First-principles data

## Pt2Pd4GeSi2 (Amm2)
PBE results
θD from elastic constants: 260.7 K

## ordered Zr0.5Ti0.5N (Pmmn)
optB86b-vdW results
density of states within about 0.2 eV of the Fermi energy: 0.392 states/eV per atom